First-principles data

A zinc-for-silicon substitution (Zn_Si) in 4H-SiC (4H polytype, hexagonal (h) Si site, neutral, 2 unpaired electrons, averaged over directions) was studied in HSE06 (partly with r²SCAN force constants) + T-matrix and Boltzmann transport (remark: the same calculation in r2SCAN missed its lab check; leaves out scattering by the defect's spin or reorientation; rough, as it's largely extrapolated to long waves; rough, as its electronic state depends on the k-points), where its 300 K lattice thermal conductivity at a defect density of 1E21 cm-3 equals 63.8 W/(m·K).